Computed values

At the harmonic transition-state theory on r2SCAN+rVV10//rev-vdW-DF2 level, SiHI₂* → SiHI* + I* on Co/Si-terminated CoSi(100) (remark: the same calculation in rev-vdW-DF2 missed its lab check on barriers; the slab's lower magnetic state isn't used) shows a log10 of the forward rate constant in s⁻¹ (200 °C) of 10.5, a log10 of the forward rate constant in s⁻¹ (300 °C) of 10.9 and a log10 of the forward rate constant in s⁻¹ (400 °C) of 11.2.
At the harmonic transition-state theory on rev-vdW-DF2 level, the elementary step CH₂CH* + * → CH₂* + CH* on Al-terminated RuAl(100) (remark: this method missed its lab check on barriers) shows a log10 of the forward rate constant in s⁻¹ (200 °C) of -8.1, a log10 of the forward rate constant in s⁻¹ (300 °C) of -4.6, a log10 of the forward rate constant in s⁻¹ (400 °C) of -2.2 and a log10 of the backward rate constant in s⁻¹ (300 °C, per site at unit coverages) of 1.5.